{"compound": "silanol-terminated alpha-quartz SiO2(0001) (9.7 OH nm⁻², all geminal)", "system": "ordered monolayer of the aminosilane C10H16F9NSi (O-H* + R-SiMe2(NMe2) → O-SiMe2R* + HNMe2, R = 1H,1H,2H,2H-perfluorohexyl), surface density 3.25 molecules per nm², 2 in each cell", "method": "rev-vdW-DF2", "remark": "this kind of calculation missed its lab check; such changes were mostly too negative", "work function shift ΔΦ on coating (vacuum-level step, excluding band bending) [eV]": 0.35}
{"compound": "perovskite-type BaTiO3 in which strontium replaces 4 of the barium atoms and zirconium replaces 4 of the titanium atoms in 8 formula units", "system": "P1, one SQS, σij = 0, pseudocubic frame with a ≤ b ≤ c", "method": "r²SCAN+rVV10", "remark": "not checked against measurements", "length of lattice vector a [angstrom]": 4.043, "length of lattice vector b [angstrom]": 4.067, "cell length c [angstrom]": 4.069, "unit-cell volume per formula unit (V/Z) [Å3]": 66.90, "⟨B–X–B⟩ angle (B = octahedral cation, X = bridging anion) [degrees]": 168.3, "maximum deviation of the cell angles from 90° [degrees]": 0.1}
{"compound": "bare Pt(111)", "system": "ordered monolayer of the carboxylic acid C12H24O3 (R-COOH → RCOO* + ½ H2, R = 11-hydroxyundecyl), 5 molecules per nm², 1 per cell", "method": "optB88-vdW on rev-vdW-DF2 geometries", "remark": "this kind of calculation missed its lab check; such changes were mostly too negative; noisy by about 0.05 eV", "work-function modification Δϕ due to the coating [eV]": -2.86}
{"compound": "interfacial diffusion of Mo at the Rh(111)/α-quartz SiO2(0001) coincidence interface with O termination", "system": "domain-matched at 13:4 surface unit cells, 13.9° twist, SiO2 carrying strains of -1.5% and -1.5%", "method": "DFT-PBEsol", "remark": "the same calculation in r2SCAN missed its lab check; an idealized interface; metastable, as the host can rebuild around the defect; not relaxed in its magnetic state", "activation energy for migration of the Mo interstitial or interstitialcy along [-101] [eV]": 1.86, "activation energy for migration of the Mo interstitial or interstitialcy along [1-21] [eV]": 1.86}
{"compound": "HI adsorbed on the Ir(111) surface with 3.1 preadsorbed acetylacetonate ligands per nm²", "system": "1.61 nm² cell, acac: acetylacetonate", "method": "rev-vdW-DF2", "remark": "the layer has a lower arrangement that the search missed; the search may have missed a lower arrangement of the layer", "net atoms-in-molecules (AIM) charge of the adsorbate [e]": 0.01, "work function shift upon adsorption [eV]": 0.00, "highest adsorbate normal-mode frequency (harmonic approximation) [cm^-1]": 2201}
{"compound": "a-InGaZnO4", "system": "Ga atom (bonded to 4 O; 3.91 Å from the defect) at an O vacancy holding one H (charge -1; as H on metal; the missing O was bonded to 2 In and 2 Zn; nearest metals Zn at 1.8 Å, Zn at 2.0 Å, In at 2.1 Å, In at 2.6 Å and Zn at 3.8 Å)", "method": "DFT-r2SCAN", "remark": "not checked against measurements; a learned potential made the glass; it may ionize in a larger cell; metals trap two of the electrons, and in HSE06 such forms are almost never as stable as charge +1; without the cell's charged background, about 0.2 eV higher per unit of positive charge; with the core hole its sign may differ", "Ga 1s BE shift (initial state only) vs. mean Ga BE of the defect-free film [eV]": -0.06, "Ga 1s binding energy shift without final-state effects, relative to the same atom in the absence of the defect [eV]": 0.09}
{"compound": "aqueous Ga(OH)2(H2O)-SbH2 + HBr reaction (Ga–Sb cleavage, GaSb cluster model)", "system": "extra explicit H2O: 3, etchant: 1 mol/L, preassociated, pathway: metal binds incoming ligand first", "method": "LC-ωPBE-D3(BJ)/SMD//B3LYP-D4", "remark": "this method missed its lab check; includes the metal's uptake of water; the metal may hold too few waters", "free energy of the product complex with respect to the isolated reactants at 25 °C [kJ mol⁻¹]": -27.8}
{"compound": "ferroelectric orthorhombic hafnium dioxide", "system": "substitutional tantalum impurity at the hafnium site adjacent to a substitutional nitrogen impurity at the oxygen site (Ta_Hf–N_O), lowest-energy configuration for each charge state", "method": "DD-r²SCAN", "remark": "the supercell may bias an open shell's anisotropy; not checked against measurements", "strain derivative of the defect formation energy, dE_f/dε, for biaxial tension in the (001) plane, q = +1, EF at the VBM [meV/%]": 44, "linear coefficient of E_f(ε) for uniaxial stress in the [100] direction, ε > 0 in tension, charge state +1, εF at the VBM [meV/%]": -7}
{"compound": "vapor-phase ligand metathesis of RuCl4 with SiH(CH3)3 giving RuHCl3 and SiCl(CH3)3", "method": "r²SCAN-D4//ωB97X-D3(BJ)", "remark": "not checked against measurements; a ground state's spin is unsure", "singlet TS enthalpy relative to isolated reactants (T = 298 K) [kJ mol⁻¹]": 28.6}
{"compound": "the reaction Ru(cymene)(tmm)* + O* → Ru(cyclo[C(C(CH3)2)CHCHC(CH3)CHCH])(tmm)* + OH* on Ru(0001) precovered with 7.5 O per nm²", "system": "1.59 nm² cell, cymene: p-cymene, tmm: trimethylenemethane", "method": "r²SCAN+rVV10//rev-vdW-DF2", "remark": "the same calculation in rev-vdW-DF2 missed its lab check on clean surfaces' barriers; the clean surface's cell may differ in width; the clean surface's value is doubtful", "ΔΔE_TS (covered − clean, each vs. gas phase) [eV]": 1.21}
{"compound": "monoclinic ZrO2", "space_group": "P21/c", "system": "Ta on Zr's site next to interstitial H, charge -1, spin 1/2, about C1 symmetry, nucleus: Ta with 1 H at 1.81 Å and 7 O at 2.07 to 2.32 Å, part of the defect and with the most spin", "method": "DFT-HSE06", "remark": "transition-metal guests' couplings missed their lab check; much of the isotropic part may be the PAW potential's error; the PAW potential made test molecules' isotropic parts too large; the orbital term is left out, and may be large; the isotropic part lacks core polarization; in a test radical the isotropic part was over 25% off the all-electron value", "¹⁸¹Ta principal hyperfine constant of smallest magnitude [MHz]": -401, "¹⁸¹Ta hyperfine matrix eigenvalue with the middle absolute value [MHz]": -455, "¹⁸¹Ta hyperfine tensor principal value of largest magnitude [MHz]": -629}
{"compound": "Al0.67Sc0.33N in the sodium chloride structure with Hf occupying 2.08% of the cation positions and C occupying 2.08% of the anion positions", "system": "zero pressure, one Al31Sc16HfCN47 SQS", "method": "r²SCAN+rVV10", "ECN of Al": 5.8, "average bond distance of Al to its bonded neighbors [angstrom]": 2.073, "ECN of Sc": 5.9, "average bond distance of Sc to its bonded neighbors [angstrom]": 2.166, "ECN of Hf": 5.9, "average bond distance of Hf to its bonded neighbors [angstrom]": 2.156}
{"compound": "amorphous indium-zinc oxide (5:1 In:Zn)", "system": "O atom (bonded to 3 In and 1 Zn at 2.02 to 2.20 Å), pristine structure from quench run 4", "method": "DFT-r2SCAN", "remark": "such values missed their lab check; a learned potential made the glass", "¹⁷O NMR quadrupolar coupling parameter C_Q [MHz]": 2.45, "quadrupole asymmetry parameter η": 0.83}
{"compound": "Co(tmeda)Cl2 adsorbed on Si-terminated CoSi2(111)", "system": "tmeda: tetramethylethylenediamine", "method": "rev-vdW-DF2", "remark": "this method missed its lab check; some starts fell apart, so it may be short-lived", "ΔE_ads (negative for stable adsorption) [eV]": -2.35, "formation energy w.r.t. Co(s) + CH4(g) + NH3(g) + HCl(g) + H2(g) [eV]": 2.80}
{"compound": "4H-carborundum", "space_group": "P63mc", "system": "fluorine interstitial adjacent to a native carbon interstitial (F_i–C_i), 4H phase, in the -3 charge state", "method": "DFT-r2SCAN", "remark": "such values missed their lab check; the frozen core may make Si's shifts 10 to 20% too large", "ΔEB(Si 2p) w.r.t. perfect bulk (initial-state approx., 1 atom, 1.4 Å from defect center) [eV]": -2.12, "ΔEB(Si 2p) w.r.t. perfect bulk (initial-state approx., 1 atom, 2.1 Å from defect center) [eV]": -1.23, "ΔEB(Si 2p) w.r.t. perfect bulk (initial-state approx., 1 atom, 2.6 Å from defect center) [eV]": -1.33, "ΔEB(Si 2p) w.r.t. perfect bulk (initial-state approx., 1 atom, 2.7 Å from defect center) [eV]": -1.35, "ΔEB(Si 2p) w.r.t. perfect bulk (initial-state approx., 1 atom, 2.8 Å from defect center) [eV]": -0.71, "ΔEB(Si 2p) w.r.t. perfect bulk (initial-state approx., 1 atom, 2.9 Å from defect center) [eV]": -0.72}
{"compound": "clean InAs(110)", "system": "reaction H2Se(g) → SeH* + H* (dissociative adsorption; SeH goes to the In atom and H to the As atom) at two bonded surface atoms (bare In and bare As), 1.57 nm² cell", "method": "transition-state theory on RPBE//r²SCAN+rVV10", "remark": "r2SCAN+rVV10 missed its lab check on barriers", "decadic logarithm of the rate per available site in 1/s, from the gas phase over the barrier, at 1 Torr and 400 °C": -1.2, "decadic logarithm of the rate per available site in 1/s, from the gas phase over the barrier, at 1 Torr and 550 °C": -0.5, "decadic logarithm of the rate per available site in 1/s, from the gas phase over the barrier, at 1 Torr and 700 °C": 0.0, "log k (base 10, s⁻¹) referenced to the adsorbed state, T = 400 °C": 7.9, "log k (base 10, s⁻¹) referenced to the adsorbed state, T = 550 °C": 8.8}